First-principles data

trigonal silica (P3121, No. 152), low-quartz structure, compression ∥ [0001], zero lateral and shear stresses by DFT (r2SCAN) → compressive true stress σ_true at 0.8% compressive strain 0.86 GPa, compressive true stress σ_true at 2% compressive strain 2.15 GPa, compressive true stress σ_true at 4% compressive strain 4.41 GPa, compressive true stress σ_true at 6% compressive strain 6.70 GPa, compressive true stress σ_true at 8% compressive strain 8.97 GPa, compressive true stress σ_true at 10% compressive strain 11.2 GPa